Computed values

an extra Cl atom in amorphous Ru70Ta30, mean over cells, at the most stable site by r²SCAN (remark: a most stable site has a host atom moved to another place, and a lower one may have been missed; a learned potential made the glass) -> chlorine–host closest-approach distance 2.32 Å, N_c of Cl 6.3